First-principles data

Formula, Case, Functional, N-Si Mayer bond order (additional bond between the two reactants), Total Hirshfeld charge on the first reactant's atoms [e]
reactant complex of the gas-phase reaction Zr(N(CH3)2)4 + HOSiH2OSiH2OH → Zr(OSiH2OSiH2OH)(N(CH3)2)3 + HN(CH3)2, singlet; second reactant: a molecular model of a pair of neighbouring silanols; surface modeled: silica, ωB97X-D3(BJ), 0.73, 0.14